First-principles data

Within CCSD(T)//ωB97X-D3(BJ), the gas-phase dissociative ionization e⁻ + ReO2Br → ReO2⁺ + Br + 2 e⁻ (remark: not checked against measurements; some of this molecule's thresholds have a large triples correction; a ground state's spin is unsure) is found to have a 0 K thermochemical limit for the reaction of 13.33 eV.
Within r2SCAN-D4//ωB97X-D3(BJ), the gas-phase ion-pair formation e⁻ + SnMeBr3 → SnMeBr2⁺ + Br⁻ + e⁻ (remark: not checked against measurements) is found to have a 0 K thermochemical limit for the reaction of 7.47 eV.